With r²SCAN, we obtain for InO12Rh4Y3 (R3) an energy of formation of -2.11 eV per atom.

Calculations on CuGeO3 (P21/c) with r²SCAN+U yield an energy of formation of -1.41 eV per atom.

With r²SCAN+rVV10, we obtain for CoTe8Zn7 (Pmm2) an energy of formation of -0.46 eV per atom.

With r²SCAN, we obtain for GaPSZn (Pmm2) an energy of formation of -0.67 eV per atom.

With r²SCAN, we obtain for Mg2N8P3V (R3) an energy of formation of -0.88 eV per atom.

With r²SCAN+rVV10, we obtain for BiHgNaSr (P4/nmm) an energy of formation of -0.69 eV per atom.

Calculations on MgO8P2Ti (C2/m) with r²SCAN yield an energy of formation of -2.78 eV per atom.

Calculations on GeSiB38As38 (P3) with HSE06 yield an energy of formation of -0.09 eV per atom.